formula & system & method & remark & shortest S–Ni interatomic distance involving the solute [Å] & shortest S–Al interatomic distance involving the solute [Å] & net atomic charge of the S solute (Bader) [e] & Voronoi volume of the S solute [Å³] \\
\hline
S substituting for Al at the coincidence interface of NiAl(110) with two sheets of graphene & most stable site, one solute atom per 1.04 nm², matched at 9:20 surface cells, rotated by 30°, graphene strained by 0.8% and -1.2% & r2SCAN+rVV10 & an idealized interface, with no sites tried inside the graphene & 2.20 & 2.30 & -1.00 & 17.7 \\